With r2SCAN ΔSCF on r2SCAN+rVV10 geometries, we obtain for a Cl atom (in Cl3Si; bonded to Si; one of 3 alike) of reacted SiCl4 (split into Cl3Si (on O) and Cl (on Hf)) on HfO<sub>2</sub> (amorphous, 6.7 surface OH per nm²) (coverage = 0.84/nm2) (remark: its lab check passed, but had no case like this; one small patch, and a learned potential made the glass; other products may be lower) a binding energy E<sub>b</sub> of the chlorine 2p3/2 level with respect to the vacuum level of the surface without adsorbates (calibrated to one measured line) of 205.09 eV.

With PBEsol ΔSCF on r2SCAN+rVV10 geometries, we obtain for a Cl atom (bonded to Al and 2 Ni of the surface) of adsorbed atomic Cl on clean (110) surface of NiAl (coverage = 1.08/nm2) (remark: its lab check passed, but had no case like this) a BE(Cl 2p3/2) relative to the Fermi edge with single-line experimental calibration of 198.94 eV.

With HSE06 ΔSCF on r2SCAN+rVV10 geometries, we obtain for a Cl atom (bonded to Ga of the surface; accepting 2 H bonds from O) of reacted SiCl4 (split into Cl3Si (on O) and Cl (on Ga)) on InGaZnO<sub>4</sub> (amorphous, 6.9 surface OH per nm²) (coverage = 0.86/nm2) (remark: its lab check passed, but had no case like this; one small patch, and a learned potential made the glass; the surface is metastable, as it has a lower form; other products may be lower) a binding energy E<sub>b</sub> of the chlorine 2p3/2 level with respect to the vacuum level of the surface without adsorbates (calibrated to one measured line) of 203.04 eV.

Calculations on a Cl atom (in Cl3W; bonded to W, and to 2 Ru of the surface) of the adsorbed product of the step WCl4* → WCl3* + Cl* (earlier: WCl5 dissociates at its bond to Cl) on clean Ru(0001) (coverage = 0.99/nm2) with PBEsol ΔSCF on r2SCAN+rVV10 geometries (remark: its lab check passed, but had no case like this; the product may have lower forms) yield a BE(Cl 2p3/2) relative to the Fermi edge with single-line experimental calibration of 199.12 eV.

With PBEsol ΔSCF on r2SCAN+rVV10 geometries, we obtain for a Cl atom (bonded to Si, and to Mo of the surface) of intact adsorbed SiMe3Cl on Mo(110), with half a layer of O in threefold hollows (2×1) (coverage 0.89 per nm²) (remark: its lab check passed, but had no case like this; at best metastable, as a reacted form is lower) a BE(Cl 2p3/2) relative to the Fermi edge with single-line experimental calibration of 199.67 eV.

With r2SCAN ΔSCF on r2SCAN+rVV10 geometries, we obtain for a Cl atom (in Cl3Hf; bonded to Hf, and to Ti of the surface; one of 2 alike) of the adsorbed product of the step HfCl4 → HfCl3* + Cl* on bare r-TiO<sub>2</sub>(110) (rutile phase) (coverage = 0.87/nm2) (remark: its lab check passed, but had no case like this; the product may have lower forms) a binding energy E<sub>b</sub> of the chlorine 2p3/2 level with respect to the vacuum level of the surface without adsorbates (calibrated to one measured line) of 204.35 eV.

With r2SCAN ΔSCF on r2SCAN+rVV10 geometries, we obtain for a Cl atom (bonded to Al, and to Ru of the surface; one of 2 alike) of intact adsorbed AlMeCl2 on clean (110) surface of RuAl (coverage = 1.00/nm2) (remark: its lab check passed, but had no case like this; at best metastable, as a reacted form is lower) a BE(Cl 2p3/2) relative to the Fermi edge with single-line experimental calibration of 198.75 eV.

Calculations on a Cl atom (bonded to Si, and to Si of the surface) of intact adsorbed SiMe3Cl on pristine (0001) facet of β-phase Si<sub>3</sub>N<sub>4</sub> (coverage = 0.67/nm2) with HSE06 ΔSCF on r2SCAN+rVV10 geometries (remark: its lab check passed, but had no case like this; the surface is metastable, as it has a lower form; at best metastable, as a reacted form is lower) yield a binding energy E<sub>b</sub> of the chlorine 2p3/2 level with respect to the vacuum level of the surface without adsorbates (calibrated to one measured line) of 206.38 eV.

With r2SCAN ΔSCF on r2SCAN+rVV10 geometries, we obtain for a Cl atom (bonded to 3 Ir of the surface; one of 2 alike) of the adsorbed product of the step SiH2Cl* → SiH2* + Cl* (earlier: SiH2Cl2 dissociates at its bond to Cl) on clean Ir(111) (coverage = 0.98/nm2) (remark: its lab check passed, but had no case like this; one H had left the Si atom beforehand, which the equation doesn't show; the product may have lower forms) a BE(Cl 2p3/2) relative to the Fermi edge with single-line experimental calibration of 198.64 eV.

With RPBE ΔSCF on r2SCAN+rVV10 geometries, we obtain for a Cl atom (bonded to Si and Co of the surface) of reacted GeCl4 (split into Cl3Ge (on Co and Si) and Cl (on Co and Si)) on clean Si-Co-Si trilayer-terminated CoSi<sub>2</sub>(111) (coverage = 0.91/nm2) (remark: its lab check passed, but had no case like this; other products may be lower) a BE(Cl 2p3/2) relative to the Fermi edge with single-line experimental calibration of 198.84 eV.

With PBEsol ΔSCF on r2SCAN+rVV10 geometries, we obtain for a Cl atom (in ClMoO2; bonded to Mo) of the adsorbed product of the step O-H* + MoO2Cl2 → O-MoO2Cl* + HCl on hydroxyl-covered hexagonal La<sub>2</sub>O<sub>3</sub>(0001) bearing 10.0 OH groups per square nanometer (coverage = 0.83/nm2) (remark: its lab check passed, but had no case like this; one of several forms of this termination; the surface is metastable, as it has a lower form; the product may have lower forms; a little less sure, as it converged slowly) a binding energy E<sub>b</sub> of the chlorine 2p3/2 level with respect to the vacuum level of the surface without adsorbates (calibrated to one measured line) of 202.36 eV.

Calculations on a Cl atom (in Cl2HHfO; bonded to Hf) of the adsorbed product of the step O-HfCl3* + H2O → O-HfCl2(OH)* + HCl (earlier: HfCl4 binds at O-H and loses Cl as HCl) on hydroxyl-covered monoclinic ZrO<sub>2</sub>(-111) with a bridging OH density of 4.5 × 10¹⁴ cm⁻² (coverage = 0.75/nm2) with r2SCAN ΔSCF on r2SCAN+rVV10 geometries (remark: its lab check passed, but had no case like this; the product may have lower forms) yield a binding energy E<sub>b</sub> of the chlorine 2p3/2 level with respect to the vacuum level of the surface without adsorbates (calibrated to one measured line) of 203.11 eV.

Calculations on a Cl atom (in Cl2HSi; bonded to Si; one of 2 alike) of reacted SiHCl3 (split into Cl2HSi (on Cu) and Cl (on Cu)) on clean Cu(111) (coverage = 1.14/nm2) with r2SCAN ΔSCF on r2SCAN+rVV10 geometries (remark: its lab check passed, but had no case like this; other products may be lower) yield a BE(Cl 2p3/2) relative to the Fermi edge with single-line experimental calibration of 198.98 eV.

With RPBE ΔSCF on r2SCAN+rVV10 geometries, we obtain for a Cl atom (in Cl2P; bonded to P, and to Ni of the surface) of reacted PCl3 (split into Cl2P (on Ni and Si) and Cl (on Si)) on bare Pnma-NiSi(010) (shortest cell edge along b) (coverage = 0.89/nm2) (remark: its lab check passed, but had no case like this; the thin slab distorts; the surface is metastable, as it has a lower form; other products may be lower) a BE(Cl 2p3/2) relative to the Fermi edge with single-line experimental calibration of 199.36 eV.

With PBEsol ΔSCF on r2SCAN+rVV10 geometries, we obtain for a Cl atom (bonded to Ta; Cl-Ta 2.31 Å; one of 4 alike) of intact adsorbed TaCl5 on alpha-quartz SiO<sub>2</sub>(0001) bearing 9.7 geminal silanol groups per square nanometer (coverage = 0.70/nm2) (remark: its lab check passed, but had no case like this) a binding energy E<sub>b</sub> of the chlorine 2p3/2 level with respect to the vacuum level of the surface without adsorbates (calibrated to one measured line) of 204.73 eV.

With PBEsol ΔSCF on r2SCAN+rVV10 geometries, we obtain for a Cl atom (bonded to Si) of intact adsorbed SiHCl3 on clean (001)-oriented C54 TiSi<sub>2</sub> surface (coverage = 0.64/nm2) (remark: its lab check passed, but had no case like this; the thin slab distorts; the surface is metastable, as it has a lower form; at best metastable, as a reacted form is lower; a charge-transfer final state, so the main line may lie higher) a BE(Cl 2p3/2) relative to the Fermi edge with single-line experimental calibration of 200.97 eV.